DFT (r2SCAN) gives an O atom (bonded to 1 In, 1 Ga and 1 Zn at 1.87 to 2.01 Å) in low-density amorphous structure of InGaZnO4 at 5.53 grams per cubic centimetre (quenched structure 4, no defects) (remark: such values missed their lab check; a learned potential made the glass) a ¹⁷O quadrupolar coupling constant C_Q of 5.74 MHz and an EFG asymmetry parameter η of 0.17.
DFT (r2SCAN) predicts that an O atom (bonded to 1 In and 3 Zn; 2.71 Å from the defect) at an O vacancy (charge +2; the missing O was bonded to 3 In; nearest metals In at 1.9 Å, In at 2.1 Å, In at 2.6 Å, Zn at 2.9 Å and Zn at 3.3 Å) in amorphous In-Zn-O with In:Zn = 1:1 (remark: such values missed their lab check; a learned potential made the glass) has a ¹⁷O quadrupolar coupling constant C_Q of -2.08 MHz and an EFG asymmetry parameter η of 0.47.